Simulation summary

Crystal	Space group	System	Method	Remark	Result
hexagonal titanium carbosilicide	#194	O interstitial defect (O_i), another low-energy site, O with 3 Si and 2 Ti neighbors, 1.77 Å from the nearest ideal Si lattice position	RPBE on rescaled r2SCAN geometries	not checked against measurements; the lowest interstitial has a host atom off its site, which may take a high barrier to reach	energy relative to r2SCAN's most stable site (O next to 6 Ti, host C displaced off the lattice sites), without zero-point energy 0.02 eV
monoclinic (P21/c) HfO2 with Sc on 9.38% of the cation sites and V on 9.38% of the cation sites	-	stress-free, one quasi-random Hf26Sc3V3O64 cell	LDA	not checked against measurements	smallest of the three pseudocubic lattice parameters 5.015 Å; intermediate pseudocubic lattice parameter 5.090 Å; longest edge of the pseudocubic cell 5.215 Å
fluorinated monoclinic HfO2(-111) surface (18.3 F/nm²)	-	Si atom (bonded to 3 H and Si; 1.5 Å above the adsorbate-free surface's top heavy atom) of intact adsorbed Si2H6, 0.76 nm⁻² coverage	HSE06 ΔSCF on r2SCAN+rVV10 geometries	its lab check passed, but had no case like this; the surface is metastable, as it has a lower form	Si 2p3/2 core ionization energy (relative to the vacuum level of the surface with no adsorbate, calibrated using one experimental peak) 106.70 eV
Al(111) (clean surface)	-	Cl atom (bonded to 2 Al of the surface; one of 2 alike) of the adsorbed product of the step WCl4* → WCl3* + Cl* (earlier: WCl5 dissociates at its bond to Cl), 0.91 nm⁻² coverage	PBEsol ΔSCF on r2SCAN+rVV10 geometries	its lab check passed, but had no case like this; the product may have lower forms	Cl 2p3/2 core-level binding energy relative to E_F (calibrated against one experimental peak) 199.12 eV